Simulation summary

Formula; Space group; System; Method; Mean in-plane true stress (at 0.8% biaxial strain) [GPa]; Mean in-plane true stress (at 2% biaxial strain) [GPa]; Mean in-plane true stress (at 4% biaxial strain) [GPa]; Mean in-plane true stress (at 6% biaxial strain) [GPa]; Mean in-plane true stress (at 8% biaxial strain) [GPa]; Mean in-plane true stress (at 10% biaxial strain) [GPa]
AlAs; F-43m; in biaxial tension in (110), equal strains in the plane, free along its normal; PBEsol; 1.19; 2.87; 5.48; 7.74; 9.64; 11.1